Simulation summary

Compound	Case	Functional	Remark	Ionization energy (IE) from the bulk VBM to the higher of the two faces' vacuum levels [eV]	IP (bulk VBM, lower-vacuum-level side) [eV]
T-phase (P42/nmc) Hf$_{0.5}$Zr$_{0.5}$O$_2$ (100) film with 8 layers of metal ions and vacuum on both sides	hkl in the 3.6 × 3.6 × 5.2 Å setting, alternating-plane Hf/Zr ordering, each face carrying 1 × (3 O → 2 N) in a 37 Å² surface cell	r2SCAN+rVV10	the same calculation in HSE06 missed its lab check; it may have no barrier to the lower form; only metastable; the k-mesh can miss a band edge	6.45	6.23